Calculated properties

Br4Cs2InK [P2/m] (pressure: 6 GPa) was studied in r2SCAN meta-GGA, where its longest distance from Br to its first shell of neighbours equals 3.400 Å and its change in volume equals -22.35 %. Br4I2NbO2Ta [Cm] (+0.8% [001] uniaxial strain) was studied in r2SCAN+D3(BJ), where its longest distance from Br to its first shell of neighbours equals 2.445 Å and its mean transverse strain equals -0.161 %. Ba2Br5 [Ibam] (-1.5% (001) biaxial strain) was studied in r2SCAN meta-GGA, where its longest distance from Br to its first shell of neighbours equals 3.877 Å and its strain normal to the (001) plane equals 0.625 %. Within r2SCAN meta-GGA, Br3CsK2 [Immm] (pressure: 2 GPa) is found to have a longest distance from Br to its first shell of neighbours of 3.477 Å and a change in volume of -10.31 %. Within r2SCAN meta-GGA, BiBrCaS2 [C2/m] (+1% (010) biaxial strain) is found to have a longest distance from Br to its first shell of neighbours of 2.867 Å and a strain normal to the (010) plane of -0.448 %. Within r2SCAN meta-GGA, BrIOSr2 [Ima2] is found to have a longest distance from Br to its first shell of neighbours of 3.190 Å. Br2Cl4InLiNa2 [P1] (+0.8% [100] uniaxial strain) was studied in r2SCAN meta-GGA, where its longest distance from Br to its first shell of neighbours equals 3.064 Å and its mean transverse strain equals -0.225 %. Br2GaI [C2/m] (pressure: 2 GPa) was studied in HSE06+D3, where its longest distance from Br to its first shell of neighbours equals 2.448 Å and its change in volume equals -19.35 %.